First-principles data

[r2SCAN] β-RuP4: mean phonon frequency (Ru) = 214 cm-1, mean phonon frequency (P) = 355 cm-1
[r2SCAN] TlMnAs3S6 (space group P31c): mean phonon frequency (Tl) = 39 cm-1, mean phonon frequency (Mn) = 128 cm-1, mean phonon frequency (As) = 163 cm-1, mean phonon frequency (S) = 222 cm-1
[r2SCAN+rVV10] MnN2Se2 (space group C2/m): mean phonon frequency (Mn) = 222 cm-1, mean phonon frequency (N) = 467 cm-1, mean phonon frequency (Se) = 145 cm-1
[r2SCAN+rVV10] MgHgTe2 (space group P3m1): mean phonon frequency (Mg) = 225 cm-1, mean phonon frequency (Hg) = 58 cm-1, mean phonon frequency (Te) = 101 cm-1
[r2SCAN] Sr3CuPtO6 (space group C2/c): mean phonon frequency (Sr) = 146 cm-1, mean phonon frequency (Cu) = 205 cm-1, mean phonon frequency (Pt) = 198 cm-1, mean phonon frequency (O) = 404 cm-1
[r2SCAN] BaNi2Si2 (space group Cmcm): mean phonon frequency (Ba) = 81 cm-1, mean phonon frequency (Ni) = 195 cm-1, mean phonon frequency (Si) = 302 cm-1
[r2SCAN+U] SrCaCoF7 (space group Pnma): mean phonon frequency (Sr) = 138 cm-1, mean phonon frequency (Ca) = 226 cm-1, mean phonon frequency (Co) = 286 cm-1, mean phonon frequency (F) = 273 cm-1
[r2SCAN] RuSi2 (space group Cmce): mean phonon frequency (Ru) = 220 cm-1, mean phonon frequency (Si) = 343 cm-1
[r2SCAN] SnB5O7F3 (space group Cmc21): mean phonon frequency (Sn) = 88 cm-1, mean phonon frequency (B) = 889 cm-1, mean phonon frequency (O) = 591 cm-1, mean phonon frequency (F) = 339 cm-1
[r2SCAN+U] CaLaBiFeO6 (space group Pc): mean phonon frequency = 268 cm-1, Debye temperature of the mean phonon frequency = 515 K, widest phonon gap = 40 cm-1, zero point energy = 49.9 meV/atom, isochoric specific heat at 298 K = 0.394 J/(g K)
[r2SCAN] Ca2MgPt2 (space group Immm): mean phonon frequency (Ca) = 170 cm-1, mean phonon frequency (Mg) = 244 cm-1, mean phonon frequency (Pt) = 83 cm-1
[r2SCAN] Lu2O2(O2) (space group C2/m): mean phonon frequency (Lu) = 145 cm-1, mean phonon frequency (O) = 441 cm-1